Within r²SCAN, Ca substituting for Al at the (01-12) twin boundary in corundum Al2O3 (substituting on the most open Al site, charge -1, one solute atom per 0.98 nm²) (remark: not checked against measurements; no finite-size charge correction) is found to have a segregation energy from a substitutional site in bulk Al2O3 (negative if bound) of -1.17 eV.